First-principles data

1. SnIn2S5 [P1, No. 1]: HSE06 (remark: without LO-TO splitting) top zone-centre optical mode 391 cm-1
2. Bi2BaS2O4 [C2, No. 5]: PBEsol compression modulus 59 GPa
3. GeSi5 [I-4m2], -2.4% uniaxial strain along [001]: B1WC calculated Eg 0.9 eV
4. L12 Ni3Ti: MACE-MPA-0 (machine-learned potential) (remark: without LO-TO splitting) top zone-centre optical mode 267 cm-1
5. GeBi4Te7 [P-3m1, No. 164], +4.5% [1-100]/[0001] shear strain: optB88-vdW (remark: without LO-TO splitting) top zone-centre optical mode 141 cm-1
6. ThCaRb2Te4 [P2/m, No. 10]: PBEsol static relative permittivity 12
7. CuZn2GaTe4 [I-42m], +0.8% biaxial strain in the (100) plane: HSE06 (remark: without LO-TO splitting) top zone-centre optical mode 201 cm-1
8. La2SrS2F4 [I4/mmm, No. 139], under biaxial strain of -0.5% in the (001) plane: HSE06 calculated lowest direct band-gap energy E_dir 2.680 eV, strain energy Es 0.440 meV per atom, avg. in-plane stress (+ = tension) -0.784 GPa
9. Rb4K4Se3S [Pm]: PBEsol orientationally averaged effective hole mass (harmonic average) 1.437 m_e, Voigt–Reuss–Hill shear modulus 9.16 GPa, Hill Young's modulus EH 23.52 GPa, highest Gamma-point phonon wavenumber of the calculated cell 178.5 cm-1, energy of mixing ΔE_mix (reference states: RbKS and RbKSe, both in space group Pnma) 1.790 meV per atom, Voigt-Reuss-Hill Poisson ratio ν_VRH 0.284
10. PtHf2S2Se4 [P3m1, No. 156]: rVV10 Voigt–Reuss–Hill shear modulus 25.61 GPa, Hill Young's modulus EH 63.40 GPa, C11 129.2 GPa, C12 30.69 GPa, C13 15.60 GPa
11. ZnY2Si [Amm2, No. 38]: rev-vdW-DF2 (remark: doubtful: it includes the strain energy of another functional's geometry) formation enthalpy -0.6 eV/atom
12. Al2Co2LaB [P4/mmm, No. 123]: AM05 magnetic moment 0.2 μB per atom
13. zinc blende SiGe, under biaxial strain of +1.5% in the (111) plane: PBEsol calculated lowest direct band-gap energy E_dir 1.236 eV
14. SrBa2As2 [P-3m1, No. 164], under biaxial strain of -1.5% in the (0001) plane: PET-OMAD-S (machine-learned potential) (remark: without LO-TO splitting) top zone-centre optical mode 153 cm-1
15. Hf4Fe [I4/m], at 6 GPa: r²SCAN (remark: without LO-TO splitting) top zone-centre optical mode 196 cm-1
16. RhFrF6 [R-3, No. 148]: r²SCAN lowest zone-centre optic mode frequency (negative when imaginary) -443.1 cm-1